{"formula": "monoclinic zirconium oxide", "sg": "#14", "case": "nickel on the zirconium site, charge +1, spin 1/2, about C1 symmetry, nucleus: O with 1 Ni at 1.85 Å and 2 Zr at 2.10 to 2.17 Å, 2.56 Å from the atom with the most spin", "xc": "r2SCAN on HSE06 geometries", "remark": "a lower, rearranged state exists", "quadrupole coupling eQVzz/h of ¹⁷O [MHz]": -7.41, "net spin on the atom (in its Voronoi cell) [electrons]": 0.045}
{"formula": "monoclinic hafnium dioxide", "case": "lutetium on the hafnium site adjacent to scandium on the hafnium site, charge -1, spin 1/2, about C1 symmetry, nucleus: O with 3 Hf at 2.04 to 2.19 Å, 2.71 Å from the atom with the most spin", "xc": "DD-PBE0 on HSE06 geometries", "remark": "this charge is never the stable one; the sign means little, as η is near 1", "quadrupole coupling eQVzz/h of ¹⁷O [MHz]": -1.57}